First-principles data

deposition of one formula unit of solid TiN from one TiCl4(g) and 3/2 NH3(g), releasing 1/4 NHNH(g) and 4 HCl(g) by rev-vdW-DF2 (remark: this method missed its lab check, putting depositions too far uphill) -> electronic reaction energy 2.63 eV, reaction free energy with each gas at 1 bar (200 °C) 1.30 eV, reaction free energy with each gas at 1 bar (300 °C) 1.10 eV, reaction free energy with each gas at 1 bar (400 °C) 0.90 eV
β-Si3N4(0001) with surface densities of 6.0 nm⁻² for NH2 and 6.0 nm⁻² for NH, band of the Si-N stretch of NH2 bonded to Si (3 modes per cell) at the reacting site before the step N-H* + HfCp(NMe2)3 → N-Hf(C5H5)(NMe2)2* + HNMe2, 1.5 nm² cell by PBEsol (remark: not checked against measurements) -> infrared intensity (per cell, field normal to the surface) 54 km/mol
Bi at the coincidence interface of Mo(110) with Ti-terminated TiN(111), most stable site, one solute atom per 0.98 nm², matched at 14:13 surface cells, rotated by 0.8°, TiN strained by 0.2% and -2.7% by r2SCAN (remark: an idealized interface, with no sites tried inside the TiN) -> shortest Bi-Ti distance from the solute 2.77 Å, shortest Bi-Mo distance from the solute 2.83 Å, shortest Bi-N distance from the solute 3.65 Å, Bader charge of the Bi solute -0.73 e, Voronoi volume of the Bi solute 17.7 Å³
the second intermediate in the aqueous cleavage of the Si-Si bond of SiH2-SiH2 in the ring SiH2(SiH2)4 (a cluster model of amorphous silicon) by OH⁻, 3 further explicit waters, etchant at 1 mol/L, associative path; at this point: with the bond broken and a new group on the center by B3LYP-D4/C-PCM -> Si-Si distance (bond to the leaving group) 5.419 Å, Si-O distance (new bond) 1.656 Å, angle between the new bond and the bond to the leaving group 61 degrees
isolated Sn adatom on Co(0001) at an A step (square microfacet) by RPBE -> energy at the step's foot relative to the terrace -0.606 eV
encounter complex of MoCl4 and SiHCl preceding the gas-phase insertion that yields Mo(SiHCl2)Cl3, triplet by ωB97X-D3(BJ) -> entropy at 298 K and 1 bar relative to the separated reactants -156.6 J/(mol K), Mo-H distance (additional bond between the two reactants) 1.89 Å, Mo-H Mayer bond order (additional bond between the two reactants) 0.36, total Hirshfeld charge on the first reactant's atoms 0.04 e, net spin population on the first reactant's atoms 1.97
adsorbed CH3NC(CH3)NCH2 on Cu(111) by detailed balance with unit sticking on optB88-vdW//rev-vdW-DF2 (remark: the same calculation in rev-vdW-DF2 missed its lab check on binding energies) -> log10 of the desorption rate constant in s⁻¹ (200 °C) 2.6, log10 of the desorption rate constant in s⁻¹ (300 °C) 5.3, log10 of the desorption rate constant in s⁻¹ (400 °C) 7.2
(-111)-oriented monoclinic ZrO2 after surface hydroxylation (4.5 × 10¹⁴ OH/cm² in bridging sites), surface O atom (bonded to 3 Zr, and to Si of the adsorbate; 1.0 Å below the adsorbate-free surface's top heavy atom) beside intact adsorbed SiH2Cl2, coverage 0.75 per nm² by r²SCAN+rVV10 (remark: at best metastable, as a reacted form is lower; a bond of the surface opens) -> shortest bond length O-Zr 2.23 Å, longest bond length O-Zr 2.31 Å, bond length O-Si (to the adsorbate) 1.80 Å
layered hexagonal ZnO alloyed with Na and Al (8.33% and 8.33% of the cation sublattice, respectively), flat layers imposed, stress-free, one quasi-random Zn40Na4Al4O48 cell by r²SCAN+rVV10 -> effective coordination number of Zn 4.4, mean bond length of Zn 2.025 Å, effective coordination number of Na 4.8, mean bond length of Na 2.201 Å, effective coordination number of Al 4.7, mean bond length of Al 1.867 Å
single layer of Ga2Te3 adopting an α-In2Se3-type lattice, in a form with sixfold metals and the middle anion centred (AbCaB), on its own relaxed lattice by LDA (remark: not checked against measurements; rough, as the gap is nearly or fully closed; the gap closes away from the polar form, so it's sensitive to the k-mesh; the polar form is unstable) -> energy relative to the polar form 121.67 meV per 5-atom cell
ordered Mg0.5Zn0.5Se (space group P-4m2), Si at the Se position, an ordered alloy, with the pure elements as reservoirs by rev-vdW-DF2 with HSE06 band edges (remark: not checked against measurements) -> formation energy with Fermi level in mid gap 4.36 eV, most stable charge with Fermi level in mid gap 0.00 e
gaseous TiEt4, name: tetraethyltitanium by ωB97M-V without VV10//ωB97X-D3(BJ) (remark: not checked against measurements) -> mean static electronic polarizability 21.8 Å³
gaseous Cr(CO)4(CNMe), name: tetracarbonyl(methyl isocyanide)chromium by PBE0-D3(BJ)//ωB97X-D3(BJ) (remark: not checked against measurements) -> adiabatic electron affinity 1.68 eV, anion vertical detachment energy 2.21 eV
an extra O atom in amorphous Ti35Si22N43, mean over cells, no tunneling by PBEsol + harmonic transition-state theory on rescaled r²SCAN geometries and vibrations (remark: not checked against measurements; mostly host atoms move at a saddle, so the prefactor is poor; a most stable site has a host atom moved to another place, and a lower one may have been missed; a site's energy may be too low, if the glass itself settled; a cell of the glass isn't fully settled; the settled glass's own saddles weren't calculated, which makes the barrier unsure; for H in metallic glasses such barriers are mostly above the measured ones; a learned potential made the glass; may be off by several orders of magnitude) -> log10 of the diffusivity in m²/s (25 °C) -45.1, log10 of the diffusivity in m²/s (100 °C) -37.3, log10 of the diffusivity in m²/s (400 °C) -23.6
the aqueous oxidation of the Si-H bond of SiH-H on an edge of a ten-atom cage cut from silicon and capped with H, as on a (100) face (a cluster model of silicon) by H2O2 with HF, 3 further explicit waters, etchant at 1 mol/L, its parts already together, one-step oxidation by r²SCAN-D4/SMD//B3LYP-D4 (remark: this method missed its lab check) -> Gibbs energy barrier at 25 °C (largest rise from the reactants or any minimum reached first) 93.4 kJ/mol, log10 of the Eyring rate per bond in s⁻¹ (25 °C, 1 mol/L of preassociated etchant) -3.6
(001)-oriented tetragonal SrTiO3 with a clean TiO2-terminated surface, etch step CH2F2(g) → CH2F (on 1 O and 1 Ti) + F (on 1 Ti) (CH2F2 breaking its C-F bond), 1.21 nm² cell by ωB97M-V//r²SCAN+rVV10 (remark: not checked against measurements) -> activation barrier (from the adsorbed state) 1.49 eV, transition-state energy (relative to the separated reactants) 0.81 eV, reverse barrier 3.17 eV, overall barrier (largest rise from any state to a later one) 1.49 eV